Simulation summary

formula & symmetry & system & theory & remark & result \\
\hline
Li6PO5Br & F-43m & on the lattice of Li6PO5Cl & r2SCAN & without LO-TO splitting & highest optical phonon frequency at Γ 1041 cm^-1 \\
intermetallic Sc$_2$ZnAl & P4/mmm, #123 & (110)-plane biaxial strain: +3%, cell clamped out of plane & HSE06 & without LO-TO splitting & highest optical phonon frequency at Γ 257 cm^-1 \\
AgIn$_2$NaSe$_3$Te & P1, #1 & - & PBEsol+D3 & - & ΔH$_f$ -0.52 eV/atom \\
ZrIn2Ga & I4/mmm & at 1 GPa & r2SCAN & - & computed energy band gap 0.00 eV \\